r2SCAN gives Nb at the bcc Mo Σ5 (210)[001] symmetric tilt GB (one Mo atom replaced by solute per 0.89 nm² of GB, 2.4 Å from the boundary plane) (remark: this method missed its lab check) an impurity segregation energy with respect to the substitutional position in bulk Mo (negative = attractive) of 0.10 eV.